First-principles data

1. FeAl2O4 (I4_1/amd, tetragonal): r2SCAN meta-GGA E_f -2.72 eV/atom; vs measured: FeAl2O4 (Fd-3m): formation enthalpy = -470 kcal/mol (298 K)
2. NdCoGaH (P4/nmm, tetragonal): r2SCAN meta-GGA mass per unit volume 7.18 g/cm3, formation energy with respect to competing phases 97 meV atom⁻¹, total DOS at the Fermi energy 0.35 per eV per atom
3. La3Pt2 (R-3, rhombohedral): r2SCAN meta-GGA net magnetization 0.00 μB per atom
4. Zr7Nb(P2O7)8 (P-1, triclinic): PBE0 E_f -2.75 eV/atom
5. HfZrIr (Pnma): r2SCAN meta-GGA bulk modulus B_0 151 GPa
6. SnGe (F-43m), (110) surface: r2SCAN meta-GGA (remark: on (110), nearest to Ge and Sn) r2SCAN activation energy for H2O dissociation from the gas phase 0.16 eV, dissociation barrier of adsorbed H2O (r2SCAN) 0.87 eV, E_TS(H2O dissociation, r²SCAN) 0.16 eV, adsorption energy ΔE_ads of H2O dissociated into neighboring fragments, calculated with r2SCAN -0.69 eV
7. Hf5ZrC4 (C2/m), interstitial N: r2SCAN meta-GGA E_b of one added N atom 4.78 eV, excess volume of the cell with one added N atom over the pristine cell -1.5 Å^3, change in total magnetization of the cell upon insertion of one N atom 0.00 μB
8. LaRhCu (Imma): r2SCAN meta-GGA E_f -0.50 eV/atom
9. ZnInGaO4 (C2/m, monoclinic), V_O (q = 0) center: r2SCAN meta-GGA M_tot(with vacancy) − M_tot(pristine) 0.00 μB
10. TcAl (Cmmm, orthorhombic), nonmagnetic calculation: r2SCAN meta-GGA mass per unit volume 7.32 g/cm3, energy of cohesion 5.26 eV/atom, total DOS at the Fermi energy 0.83 per eV per atom
11. Cs12ScIr3F28 (Immm, orthorhombic): r2SCAN meta-GGA (remark: the magnetic order is undecided) maximum local magnetic moment 0.66 μB, μ_0M_s 0.00 T, abs(P(E_F)) 0.00 %, energy of the lowest non-ferromagnetic order relative to the ferromagnetic state -1 meV per magnetic atom
12. Ni2BiS (Fmm2, orthorhombic): r2SCAN+rVV10 mean atomic volume 17.2 Å3/atom